r2SCAN+rVV10 predicts that the reaction Si-O + CH3OH → Si-OCH3 + H-O of one molecule with one Si-O bond in a-Si2N2O (pre-reaction complex at one representative 1.61 Å Si–O bond, attacked Si coordinated by 3 O and 1 N, leaving O by 2 Si, Si–O–Si angle 114°) (remark: a learned potential made the glass) has a leaving-group distance d(Si–O_lg) at the attacked Si of 1.63 Å, a separation between the Si under attack and the incoming molecule's O of 1.92 Å, an internuclear distance r from the transferred H to the O of the attacking molecule of 1.00 Å and a d(O_leaving–H_transferred) of 2.95 Å.
r2SCAN+rVV10 gives the reaction Si-O + H2 → Si-H + H-O of one molecule with one Si-O bond in densified SiO2 glass (after reaction at a typical 1.62 Å bond between the Si under attack (4 O neighbors) and the leaving O (2 Si neighbors, bond angle 137°)) (remark: the glass is a bond-switching model) a leaving-group distance d(Si–O_lg) at the attacked Si of 2.94 Å, a Si–H distance (attacked atom to the molecule's attacking atom) of 1.44 Å, a r(attacking H···transferred H) of 1.99 Å and a d(O_leaving–H_transferred) of 0.96 Å.
r2SCAN+rVV10 predicts that the reaction Si-O + H2 → Si-H + H-O of one molecule with one Si-O bond in amorphous Zn2SiO4 (at one 1.6 Å bond picked for a low transition state, with the attacked Si bonded to 4 O, and the leaving O to 1 Si and 1 Zn at an angle of 109° to the bond, at the transition state) (remark: a learned potential made the glass; reducing the cations instead may be far more favourable; the highest of 2 saddles; a higher saddle may lie on the way) has a leaving-group distance d(Si–O_lg) at the attacked Si of 1.77 Å, a Si–H distance (attacked atom to the molecule's attacking atom) of 1.79 Å, a r(attacking H···transferred H) of 2.04 Å and a d(O_leaving–H_transferred) of 1.01 Å.
r2SCAN+rVV10 gives the reaction Si-O + H2S → Si-SH + H-O of one molecule with one Si-O bond in porous organosilicate glass (SiCOH) with two methyl groups to three Si (modelled as Si27C18O45H54) (at one 1.63 Å bond picked for a low transition state, with the attacked Si bonded to 3 O and 1 C, and the leaving O to 2 Si at an angle of 144° to the bond, in the product) (remark: the glass is a bond-switching model) a leaving-group distance d(Si–O_lg) at the attacked Si of 3.83 Å, a separation between the Si under attack and the incoming molecule's S of 2.16 Å, an internuclear distance r from the transferred H to the S of the attacking molecule of 2.29 Å and a d(O_leaving–H_transferred) of 0.97 Å.
r2SCAN+rVV10 predicts that the reaction Si-O + CH3OH → Si-OCH3 + H-O of one molecule with one Si-O bond in amorphous HfSiO4 (at one 1.62 Å bond picked as typical, with the attacked Si bonded to 4 O, and the leaving O to 2 Si at an angle of 133° to the bond, with the molecule beside it, before it reacts) (remark: a learned potential made the glass) has a leaving-group distance d(Si–O_lg) at the attacked Si of 1.63 Å, a separation between the Si under attack and the incoming molecule's O of 4.82 Å, an internuclear distance r from the transferred H to the O of the attacking molecule of 0.98 Å and a d(O_leaving–H_transferred) of 5.13 Å.